Calculated properties

| Crystal | Space group | Functional | Remark | Result |
|---|---|---|---|---|
| Rb3NpO4(OH)2·3H2O | No. 15 | DFT (r2SCAN) | - | frequency of the highest phonon mode 3653 cm-1; highest zone-centre LO frequency 3653 cm-1; ⟨ω_ph⟩ 808 cm-1; Debye temperature from the mean phonon frequency 1550 K; maximum phonon gap 1099 cm-1; ZPE 150.2 meV per atom |
| Ba3Zn3(TeO6)(PO4)2 | P321 | DFT (r2SCAN) | - | frequency of the highest phonon mode 1108 cm-1; highest zone-centre LO frequency 1099 cm-1; ⟨ω_ph⟩ 388 cm-1; Debye temperature from the mean phonon frequency 743 K; maximum phonon gap 209 cm-1; ZPE 72.1 meV per atom |
| Ga3InSb4 | No. 215 | r2SCAN+rVV10 | may be too low, without LO-TO splitting | frequency of the highest phonon mode 221 cm-1 |
| bismuth nickel manganese oxide (Bi2NiMnO6) | No. 15 | r2SCAN+U | - | frequency of the highest phonon mode 643 cm-1; ⟨ω_ph⟩ 314 cm-1; Debye temperature from the mean phonon frequency 603 K; maximum phonon gap 0 cm-1; ZPE 58.4 meV per atom; c_v at 298 K 0.320 J g⁻¹ K⁻¹ |
| SnCaSr | No. 62 | DFT (r2SCAN) | - | frequency of the highest phonon mode 196 cm-1; highest zone-centre LO frequency 192 cm-1; ⟨ω_ph⟩ 113 cm-1; Debye temperature from the mean phonon frequency 216 K; maximum phonon gap 23 cm-1; ZPE 20.9 meV per atom |
| Zn4B6O13 | I-43m | DFT (r2SCAN) | - | frequency of the highest phonon mode 1183 cm-1; highest zone-centre LO frequency 1180 cm-1; ⟨ω_ph⟩ 590 cm-1; Debye temperature from the mean phonon frequency 1131 K; maximum phonon gap 0 cm-1; ZPE 109.6 meV per atom |
| ε-diiron nitride | - | DFT (r2SCAN) | - | frequency of the highest phonon mode 612 cm-1; ⟨ω_ph⟩ 290 cm-1; Debye temperature from the mean phonon frequency 555 K; maximum phonon gap 83 cm-1; ZPE 53.8 meV per atom; c_v at 298 K 0.495 J g⁻¹ K⁻¹ |
| double perovskite MoErSr2O6 | - | r2SCAN+U | - | frequency of the highest phonon mode 790 cm-1; ⟨ω_ph⟩ 297 cm-1; Debye temperature from the mean phonon frequency 569 K; maximum phonon gap 87 cm-1; ZPE 55.2 meV per atom; c_v at 298 K 0.383 J g⁻¹ K⁻¹ |
| potassium fluoroberyllate (K2BeF4) | No. 62 | DFT (r2SCAN) | - | frequency of the highest phonon mode 907 cm-1; highest zone-centre LO frequency 907 cm-1; ⟨ω_ph⟩ 297 cm-1; Debye temperature from the mean phonon frequency 569 K; maximum phonon gap 237 cm-1; ZPE 55.2 meV per atom |
| SnAsO4F | No. 62 | DFT (r2SCAN) | - | frequency of the highest phonon mode 985 cm-1; highest zone-centre LO frequency 985 cm-1; ⟨ω_ph⟩ 389 cm-1; Debye temperature from the mean phonon frequency 747 K; maximum phonon gap 274 cm-1; ZPE 72.4 meV per atom |
| orthorhombic potassium sulfocyanate | - | DFT (r2SCAN) | - | frequency of the highest phonon mode 2099 cm-1; highest zone-centre LO frequency 2099 cm-1; ⟨ω_ph⟩ 396 cm-1; Debye temperature from the mean phonon frequency 760 K; maximum phonon gap 1279 cm-1; ZPE 73.6 meV per atom |
| InAgF4 | No. 14 | DFT (r2SCAN) | - | frequency of the highest phonon mode 555 cm-1; highest zone-centre LO frequency 555 cm-1; ⟨ω_ph⟩ 221 cm-1; Debye temperature from the mean phonon frequency 424 K; maximum phonon gap 34 cm-1; ZPE 41.1 meV per atom |
| HgGa4Sb4Te | R3m | r2SCAN+rVV10 | may be too low, without LO-TO splitting | frequency of the highest phonon mode 229 cm-1 |
| (C4H8N10)Cl2·2H2O | P-1 | r2SCAN+rVV10 | - | frequency of the highest phonon mode 3559 cm-1; highest zone-centre LO frequency 3542 cm-1; ⟨ω_ph⟩ 1063 cm-1; Debye temperature from the mean phonon frequency 2039 K; maximum phonon gap 1151 cm-1; ZPE 197.6 meV per atom |
| cesium hexachlorouranate(IV) (Cs2UCl6) | No. 164 | r2SCAN+U | - | frequency of the highest phonon mode 301 cm-1; ⟨ω_ph⟩ 113 cm-1; Debye temperature from the mean phonon frequency 217 K; maximum phonon gap 91 cm-1; ZPE 21.0 meV per atom; c_v at 298 K 0.302 J g⁻¹ K⁻¹ |
| CsTmCoS3 | Cmcm | r2SCAN+rVV10 | - | frequency of the highest phonon mode 344 cm-1; highest zone-centre LO frequency 344 cm-1; ⟨ω_ph⟩ 178 cm-1; Debye temperature from the mean phonon frequency 341 K; maximum phonon gap 54 cm-1; ZPE 33.1 meV per atom |
| FeLaSi2 | No. 63 | DFT (r2SCAN) | - | frequency of the highest phonon mode 382 cm-1; ⟨ω_ph⟩ 212 cm-1; Debye temperature from the mean phonon frequency 406 K; maximum phonon gap 0 cm-1; ZPE 39.4 meV per atom; c_v at 298 K 0.360 J g⁻¹ K⁻¹ |
| Ag3AsO4 | R3c | DFT (r2SCAN) | - | frequency of the highest phonon mode 813 cm-1; highest zone-centre LO frequency 813 cm-1; ⟨ω_ph⟩ 277 cm-1; Debye temperature from the mean phonon frequency 531 K; maximum phonon gap 275 cm-1; ZPE 51.5 meV per atom |
| Ba2Mg3F10 | C2/m | DFT (r2SCAN) | - | frequency of the highest phonon mode 571 cm-1; highest zone-centre LO frequency 571 cm-1; ⟨ω_ph⟩ 270 cm-1; Debye temperature from the mean phonon frequency 518 K; maximum phonon gap 0 cm-1; ZPE 50.3 meV per atom |
| green phase Y211 | - | DFT (r2SCAN) | - | frequency of the highest phonon mode 606 cm-1; highest zone-centre LO frequency 606 cm-1; ⟨ω_ph⟩ 287 cm-1; Debye temperature from the mean phonon frequency 550 K; maximum phonon gap 0 cm-1; ZPE 53.4 meV per atom |
| P2Se | No. 11 | r2SCAN+rVV10 | - | frequency of the highest phonon mode 461 cm-1; ⟨ω_ph⟩ 236 cm-1; Debye temperature from the mean phonon frequency 453 K; maximum phonon gap 13 cm-1; ZPE 43.9 meV per atom; c_v at 298 K 0.466 J g⁻¹ K⁻¹ |
| PtTe2 | P-3m1 | r2SCAN+rVV10 | - | frequency of the highest phonon mode 175 cm-1; ⟨ω_ph⟩ 123 cm-1; Debye temperature from the mean phonon frequency 235 K; maximum phonon gap 0 cm-1; ZPE 22.8 meV per atom; c_v at 298 K 0.161 J g⁻¹ K⁻¹ |
| CaVB2O6 | No. 2 | r2SCAN+U | - | frequency of the highest phonon mode 1407 cm-1; highest zone-centre LO frequency 1406 cm-1; ⟨ω_ph⟩ 528 cm-1; Debye temperature from the mean phonon frequency 1013 K; maximum phonon gap 175 cm-1; ZPE 98.2 meV per atom |
| HfGe2O6 | C2/c | DFT (r2SCAN) | - | frequency of the highest phonon mode 996 cm-1; highest zone-centre LO frequency 996 cm-1; ⟨ω_ph⟩ 404 cm-1; Debye temperature from the mean phonon frequency 776 K; maximum phonon gap 70 cm-1; ZPE 75.2 meV per atom |
| rubidium rhodizonate (RbC3O3) | No. 12 | DFT (r2SCAN) | - | frequency of the highest phonon mode 1677 cm-1; ⟨ω_ph⟩ 599 cm-1; Debye temperature from the mean phonon frequency 1149 K; maximum phonon gap 202 cm-1; ZPE 111.4 meV per atom; c_v at 298 K 0.619 J g⁻¹ K⁻¹ |
| VSrF6 | No. 2 | r2SCAN+U | - | frequency of the highest phonon mode 720 cm-1; highest zone-centre LO frequency 720 cm-1; ⟨ω_ph⟩ 279 cm-1; Debye temperature from the mean phonon frequency 535 K; maximum phonon gap 71 cm-1; ZPE 51.9 meV per atom |
| 2H delafossite copper(I) aluminate | - | DFT (r2SCAN) | - | frequency of the highest phonon mode 881 cm-1; highest zone-centre LO frequency 881 cm-1; ⟨ω_ph⟩ 420 cm-1; Debye temperature from the mean phonon frequency 806 K; maximum phonon gap 0 cm-1; ZPE 78.1 meV per atom |
| Ca5SrTe6 | No. 12 | r2SCAN+rVV10 | - | frequency of the highest phonon mode 224 cm-1; highest zone-centre LO frequency 224 cm-1; ⟨ω_ph⟩ 121 cm-1; Debye temperature from the mean phonon frequency 232 K; maximum phonon gap 10 cm-1; ZPE 22.5 meV per atom |
| BaCr2O4 | Pmmn | r2SCAN+U | - | frequency of the highest phonon mode 655 cm-1; ⟨ω_ph⟩ 360 cm-1; Debye temperature from the mean phonon frequency 691 K; maximum phonon gap 11 cm-1; ZPE 67.0 meV per atom; c_v at 298 K 0.436 J g⁻¹ K⁻¹ |
| AlCoCuSe4 | No. 91 | DFT (r2SCAN) | - | frequency of the highest phonon mode 329 cm-1; ⟨ω_ph⟩ 179 cm-1; Debye temperature from the mean phonon frequency 344 K; maximum phonon gap 16 cm-1; ZPE 33.3 meV per atom; c_v at 298 K 0.350 J g⁻¹ K⁻¹ |
| SnBr2 | Pnma | r2SCAN+rVV10 | - | frequency of the highest phonon mode 185 cm-1; highest zone-centre LO frequency 185 cm-1; ⟨ω_ph⟩ 89 cm-1; Debye temperature from the mean phonon frequency 170 K; maximum phonon gap 0 cm-1; ZPE 16.5 meV per atom |
| BeLi2SiTe4 | No. 82 | r2SCAN+rVV10 | - | frequency of the highest phonon mode 470 cm-1; highest zone-centre LO frequency 461 cm-1; ⟨ω_ph⟩ 218 cm-1; Debye temperature from the mean phonon frequency 419 K; maximum phonon gap 127 cm-1; ZPE 40.6 meV per atom |